Simulation summary

Formula; Symmetry; System; Method; Energy of formation [eV]
Mg₂O₆SiTi; R3; neutral magnesium-site vacancy (VMg) (site 2 of 2), vs. pure elements, 40 atoms/cell; PBE; 8.23